Formula, Space group, Case, lab value, Theory, Remark, Result
VTe₂ (vanadium ditelluride), P6̄m2, ε_biax = +2% in the (0001) plane, -, HSE06, -, largest on-site spin moment 1.516 μB
MgTe (magnesium telluride), R3̄m, "ε_[112̄0] = -2%, uniaxial", -, PET-OMat-S+D3(BJ) (machine-learned potential), without LO-TO splitting, highest phonon wavenumber at q = 0 (without LO–TO splitting) 265 1/cm
SiS2, Pnnm, -, "SiS2 (orthorhombic, Ibam): density = 2.04 g/cm³", HSE06, -, calculated density 3.022 g cm⁻³; mean nearest-neighbour distance 2.219 Å; cell length a 5.338 Å; cell length b 5.794 Å; lattice constant c 3.277 Å; avg. NN distance at the Si site (6 neighbors) 2.310 Å
Mg₃Zn₃Y₄Mn₂, I4/mmm, -, -, HSE06, -, average volume per atom 22.6 Å³/atom
WNi, Pmma, -, -, vdW-DF2, -, E_f 0.04 eV atom⁻¹
Cu₃MoN₄, Pmn2₁, -, -, GGA-PBEsol, -, DOS near E_F (about ±0.4 eV) 0.670 states/eV per atom; Voigt–Reuss–Hill shear modulus 53.25 GPa; VRH-averaged elastic modulus E 143.4 GPa; VRH Poisson's ratio 0.347; aggregate compressional wave velocity V_P 5.900 km s⁻¹; polycrystalline transverse sound velocity 2.856 km s⁻¹
AsSb₃Se₄Te₂, Pm, -, -, PET-OMat-S+D3(BJ) (machine-learned potential), without LO-TO splitting, highest phonon wavenumber at q = 0 (without LO–TO splitting) 191 1/cm
PtPbBiO₆, P312, -, -, r²SCAN, -, DOS near E_F (about ±0.2 eV) 0.307 states/eV per atom
KC2O2, C2/m, -, -, HSE06+BSE, -, binding energy of the first direct exciton 3.100 eV
Ag₂Zn₂In₂TeSe₅, P1, -, -, GGA-PBEsol, -, bulk modulus K 54 GPa
antiperovskite Sr₃SnO, Pm3̄m, -, -, HSE06, -, calculated band gap 0.18 eV
MgGaTlSe₂Te₂, C2, +4.5% [001]/[010] shear strain, -, AM05, -, strain energy per atom 3.283 meV atom⁻¹; τ 0.754 GPa
PtPdCuSn, I-4m2, -, -, GGA-PBEsol, without LO-TO splitting, highest phonon wavenumber at q = 0 (without LO–TO splitting) 192 1/cm
Mn2GeSe4, Cmmm, on the lattice of Mn2SnSe4, -, optB86b-vdW+SOC, -, DOS near E_F (about ±0.2 eV) 0.381 states/eV per atom; largest on-site spin moment 4.063 μB; magnitude of the largest atomic orbital magnetic moment 0.025 μB
Ag₂In₂SSe₃, C2, -, -, optPBE-vdW, -, E_f -0.43 eV atom⁻¹
CdZr₂Al, P4/mmm, -, -, r²SCAN, -, calculated density 6.605 g cm⁻³; mean nearest-neighbour distance 2.959 Å; cell length a 3.010 Å; lattice constant c 8.932 Å; avg. NN distance at the Cd site (12 neighbors) 3.160 Å
NSe, C2/c, -, -, r2SCAN+D3(BJ), -, calculated band gap 2.08 eV
CuHg₂AlTe₄, I4̄2m, -, -, MACE-MPA-0 (machine-learned potential), -, lowest zone-center optical phonon frequency (negative if imaginary) 32.88 1/cm
Ta4Ru3, P6/mmm, -, -, PET-OMat-S (machine-learned potential), -, average volume per atom 16.6 Å³/atom
MgScPdCu, F4̄3m, -, -, GGA-PBEsol, -, Debye temperature from elastic wave velocities 326.6 K
Rb₂NaLiSe₂, P4̄m2, -, -, evGW@r2SCAN, -, calculated minimum direct band gap 4.641 eV
TlLaTe₂, R3m, keeping the KLaTe₂ lattice, -, r²SCAN, -, calculated band gap 1.48 eV
Sc₂PdAl₃, R3̄m, -, -, GGA-PBEsol, -, DOS near E_F (about ±0.2 eV) 0.735 states/eV per atom; Voigt–Reuss–Hill shear modulus 69.28 GPa; VRH-averaged elastic modulus E 171.4 GPa; elastic stiffness constant C11 197.2 GPa; elastic stiffness constant C12 59.15 GPa; elastic stiffness constant C13 60.92 GPa
ScAuO₂, P6₃/mmc, ε_biax = -1% in the (0001) plane, -, PET-OMat-S (machine-learned potential), -, mean phonon thermal conductivity κ_ph at a temperature of 300 K 15.18 W/(m·K); phonon thermal conductivity perpendicular to the c-axis at room temperature 12.86 W/(m·K); phonon thermal conductivity along the c-axis at room temperature 19.82 W/(m·K); mean κ_lat of the monoisotopic crystal at room temperature 15.18 W/(m·K)
α-tin, Fd3̄m, ε_biax = -1% in the (110) plane, -, PET-OMat-S (machine-learned potential), -, strain energy per atom 1.615 meV atom⁻¹; mean biaxial stress (tension positive) -0.725 GPa
NiZrF₆, Fm3̄m, ε_biax = -1.5% in the (001) plane, -, r²SCAN, -, largest on-site spin moment 1.774 μB; strain energy per atom 5.865 meV atom⁻¹; mean biaxial stress (tension positive) -4.094 GPa
Mg4PdAg, P4/mmm, -, -, N12, -, elastic stiffness constant C33 67.88 GPa; elastic stiffness constant C44 59.09 GPa; VRH Poisson's ratio 0.293; aggregate compressional wave velocity V_P 4.673 km s⁻¹; polycrystalline transverse sound velocity 2.527 km s⁻¹; Debye temperature from elastic wave velocities 318.9 K
ordered VS₀.₅Te₁.₅, P3̄m1, -, -, r2SCAN+rVV10, -, lowest zone-center optical phonon frequency (negative if imaginary) 11.49 1/cm
BaCd2CuO4, Amm2, -, -, LDA+U, doubtful: it includes the strain energy of another functional's geometry, mixing enthalpy with respect to Cmmm BaCu₃O₄ and Cmmm BaCd₃O₄ 65.85 meV atom⁻¹
Ag4CaP2, R-3m, -, -, GGA-PBEsol, -, DOS near E_F (about ±0.2 eV) 0.111 states/eV per atom; Voigt–Reuss–Hill shear modulus 24.94 GPa; VRH-averaged elastic modulus E 67.93 GPa; elastic stiffness constant C11 147.3 GPa; elastic stiffness constant C12 88.06 GPa; elastic stiffness constant C13 49.13 GPa
Hg₂Be₄S₃Se₃, P3m1, -, -, HSE06, -, calculated minimum direct band gap 2.004 eV
Ca₂AsPS₆, R3, ε_biax = +0.5% in the (0001) plane, -, rVV10, -, strain energy per atom 0.322 meV atom⁻¹; mean biaxial stress (tension positive) 0.427 GPa